* transfer of one oxygen atom from HCHO* to the surface, leaving CH2*, on Ru(0001) initially covered with 1.9 EtCp groups/nm², 1.59 nm² cell: r2SCAN+rVV10//rev-vdW-DF2 (remark: the same calculation in rev-vdW-DF2 missed its lab check on clean surfaces' barriers) forward activation barrier from the adsorbed reactant 1.08 eV